First-principles data

gaseous AgO (name: silver monoxide) was studied in PBE0-D3(BJ)//ωB97X-D3(BJ), where its adiabatic electron affinity (EA_a) equals 1.28 eV.
Within B2GP-PLYP-D3(BJ)//ωB97X-D3(BJ), gaseous Ge(dmae)2 (name: bis(2-dimethylaminoethoxo)germanium) (remark: not checked against measurements; the ion is at best metastable) is found to have an adiabatic electron affinity including structural rearrangement of the anion of -0.71 eV and a vertical detachment energy of the rearranged negative ion of 0.67 eV.
gaseous Sc(NH2)(OiPr) (name: amido(isopropoxo)scandium) was studied in ωB97M-V//ωB97X-D3(BJ) (remark: not checked against measurements), where its adiabatic electron affinity (EA_a) equals 0.67 eV.
Within CCSD(T)//ωB97X-D3(BJ), gaseous ZrH2 (name: zirconium dihydride) is found to have an adiabatic electron affinity (EA_a) of 0.86 eV.